Simulation summary

rev-vdW-DF2 run on tetragonal Mn2SbCl (P4mm, no. 99) finished: maximum local spin moment = 3.432 Bohr magnetons
GGA-PBE run on cubic PbCaFeTaO6 (F-43m, no. 216) finished: maximum local spin moment = 3.996 Bohr magnetons
PBE+U run on tetragonal Rb2KMnF7 (P4/mbm, no. 127) finished: maximum local spin moment = 2.970 Bohr magnetons
r²SCAN run on monoclinic MgMnOS (Cm, no. 8), uniaxially strained by +3.6% along [100] finished: maximum local spin moment = 4.309 Bohr magnetons